r2SCAN with HSE06's shift gives amorphous Hf68Al32 oxynitride with 15% N (remark: a learned potential made the glass) a computed Tauc gap of 4.242 eV and a refractive index at 633 nm of 2.091.
r2SCAN with HSE06's shift predicts that amorphous Si0.51Al0.49OxNy (N/(N+O) = 0.12) (remark: a learned potential made the glass) has a computed Tauc gap of 5.883 eV and a refractive index at 633 nm of 1.638.
r2SCAN with HSE06's shift gives amorphous Si0.68Li0.21Y0.11O1.63 (remark: a learned potential made the glass) a computed Tauc gap of 6.783 eV and a refractive index at 633 nm of 1.566.
r2SCAN with HSE06's shift gives amorphous Al0.59La0.23Ti0.18O1.59 (remark: a learned potential made the glass) a computed Tauc gap of 4.760 eV and a refractive index at 633 nm of 1.892.
r2SCAN with HSE06's shift gives amorphous Hf0.42Ti0.31Ta0.27O2.135 (remark: a learned potential made the glass) a computed Tauc gap of 4.303 eV and a refractive index at 633 nm of 2.197.
r2SCAN with HSE06's shift predicts that amorphous Ti0.64Ge0.36O2 (remark: a learned potential made the glass) has a computed Tauc gap of 4.269 eV and a refractive index at 633 nm of 2.126.
r2SCAN with HSE06's shift gives amorphous Ta0.51Nb0.4Bi0.09O2.41 (remark: a learned potential made the glass) a computed Tauc gap of 4.277 eV and a refractive index at 633 nm of 2.099.
r2SCAN with HSE06's shift predicts that amorphous Hf0.4Zr0.26Al0.18Ta0.16O1.99 (remark: a learned potential made the glass) has a computed Tauc gap of 4.912 eV and a refractive index at 633 nm of 2.098.
r2SCAN with HSE06's shift predicts that amorphous Ge17Se64Te19 (remark: a learned potential made the glass; this method failed a lab check: Tauc gap, between like materials) has a computed Tauc gap of 1.250 eV.
r2SCAN with HSE06's shift gives amorphous Ge44In11Se26Te19 (remark: a learned potential made the glass; this method failed a lab check: Tauc gap, between like materials) a computed Tauc gap of 0.328 eV.
r2SCAN with HSE06's shift predicts that amorphous Si52Sr31Ti11B6 oxide (remark: a learned potential made the glass) has a computed Tauc gap of 4.539 eV and a refractive index at 633 nm of 1.658.
r2SCAN with HSE06's shift predicts that amorphous Hf0.5Pb0.5O1.5 (remark: a learned potential made the glass) has a computed Tauc gap of 3.157 eV and a refractive index at 633 nm of 2.277.
r2SCAN with HSE06's shift gives amorphous Al88Zr12 oxide (remark: a learned potential made the glass) a computed Tauc gap of 5.611 eV and a refractive index at 633 nm of 1.761.
r2SCAN with HSE06's shift predicts that amorphous Al0.67Hf0.17La0.16OxNy (N/(N+O) = 0.42) (remark: a learned potential made the glass) has a computed Tauc gap of 3.970 eV and a refractive index at 633 nm of 2.054.
r2SCAN with HSE06's shift predicts that amorphous Ge26Si14Te60 (remark: a learned potential made the glass; this method failed a lab check: Tauc gap, between like materials) has a computed Tauc gap of 0.679 eV.
r2SCAN with HSE06's shift predicts that amorphous Ta0.58Y0.31Hf0.11O2.135 (remark: a learned potential made the glass) has a computed Tauc gap of 4.806 eV and a refractive index at 633 nm of 2.077.
r2SCAN with HSE06's shift gives amorphous Hf0.51Zr0.39Ti0.1O2 (remark: a learned potential made the glass) a computed Tauc gap of 4.627 eV and a refractive index at 633 nm of 2.153.
r2SCAN with HSE06's shift predicts that amorphous Si0.65Al0.25B0.1OxNy (N/(N+O) = 0.5) (remark: a learned potential made the glass) has a computed Tauc gap of 5.026 eV and a refractive index at 633 nm of 1.800.
r2SCAN with HSE06's shift gives amorphous Si0.81B0.19OxNy (N/(N+O) = 0.07) (remark: a learned potential made the glass) a computed Tauc gap of 6.883 eV and a refractive index at 633 nm of 1.489.
r2SCAN with HSE06's shift gives amorphous Hf54Si29La17 oxide (remark: a learned potential made the glass) a computed Tauc gap of 5.866 eV and a refractive index at 633 nm of 1.913.
r2SCAN with HSE06's shift gives amorphous In54Ga36W10 oxide (remark: a learned potential made the glass) a computed Tauc gap of 3.208 eV and a refractive index at 633 nm of 2.042.
r2SCAN with HSE06's shift gives amorphous Si0.51Al0.49OxNy (N/(N+O) = 0.06) (remark: a learned potential made the glass) a computed Tauc gap of 5.997 eV and a refractive index at 633 nm of 1.577.
r2SCAN with HSE06's shift predicts that amorphous Al0.76Si0.16Y0.08O1.58 (remark: a learned potential made the glass) has a computed Tauc gap of 6.150 eV and a refractive index at 633 nm of 1.673.
r2SCAN with HSE06's shift gives amorphous Al0.58Hf0.37Ti0.05O1.71 (remark: a learned potential made the glass) a computed Tauc gap of 4.389 eV and a refractive index at 633 nm of 1.886.